{"compound": "ThTaN3", "space_group": "Pnma", "method": "r2SCAN, quasi-harmonic to first order", "average linear CTE at 300 K (r2SCAN) [×10⁻⁶ K⁻¹]": 9.7, "average linear thermal expansion coefficient from 300 to 1000 K calculated with r2SCAN [×10⁻⁶ K⁻¹]": 10.6, "mode-averaged Grüneisen parameter at 300 K calculated with the r²SCAN functional": 2.97, "constant-volume thermal pressure coefficient at 300 K from the r2SCAN functional [MPa/K]": 7.36}
{"compound": "tetragonal scheelite VBiO₄", "space_group": "I4₁/a", "method": "r2SCAN+U", "modulus of rigidity [GPa]": 47, "E [GPa]": 126}
{"compound": "Sr₁₂Na₄K₂O₁₅", "space_group": "P3̄m1", "method": "HSE06", "theoretical direct band gap [eV]": 2.51}
{"compound": "Sr₂NF", "space_group": "R3̄m", "method": "HSE06", "theoretical electronic band gap [eV]": 2.62}
{"compound": "Zn7Al22O40", "space_group": "C2", "method": "r2SCAN", "E_form [eV atom⁻¹]": -2.99}
{"compound": "InIrHo", "space_group": "P6̄2m", "system": "neutral Ho vacancy (VHo)", "method": "r2SCAN", "remark": "4f moments left out", "change in net spin moment caused by a single vacancy [μ_B]": 0.00}
{"compound": "Ca3Lu4O9", "space_group": "C2/m", "method": "r2SCAN", "cell volume per atom [Å^3/atom]": 13.4}
{"compound": "Cu₄Hf₈CsSi₈P₄Se₄Br", "space_group": "Cmmm", "method": "r2SCAN+rVV10", "magnetic moment per atom [μB/atom]": 0.00}
{"compound": "In₈Zn₆PbSe₂₀", "space_group": "I4̄", "method": "r2SCAN+rVV10", "E_form [eV atom⁻¹]": -0.68}
{"compound": "CaCd2ZnS4", "space_group": "Pc", "method": "HSE06", "theoretical electronic band gap [eV]": 2.98}
{"compound": "Tl6HgTcP8O16F16", "space_group": "C2/m", "system": "(021) surface", "method": "r2SCAN+rVV10", "remark": "perhaps lowered by a distortion", "surface energy [J/m²]": 0.34}
{"compound": "Hf₉Mg₆N₁₆", "space_group": "C2/m", "system": "(001) facet", "method": "r2SCAN", "surface energy [J/m²]": 1.39}
{"compound": "MgBa₂TeO₆", "space_group": "P3̄m1", "method": "r2SCAN", "degree of elongation of the equilibrium particle shape": 1.08, "ECS flatness": 1, "area fraction of the dominant facet family in the Wulff shape [%]": 39, "weighted surface energy γ̄ (Wulff shape) [J/m²]": 1.11, "E_f of a 5 nm nanoparticle [eV atom⁻¹]": -2.390, "sphericity Ψ of the equilibrium particle shape": 0.94}
{"compound": "CdI2-type HfTe₂", "method": "r2SCAN+rVV10", "E_form [eV atom⁻¹]": -0.98}
{"compound": "Ta₄Zr₄C₇", "space_group": "I4/mmm", "system": "(001) facet", "method": "RPBE", "DFT-RPBE CO adsorption energy [eV]": -0.99}
{"compound": "Co₃Bi₃O₁₁", "space_group": "Pn3̄", "method": "r2SCAN", "theoretical electronic band gap [eV]": 0.00}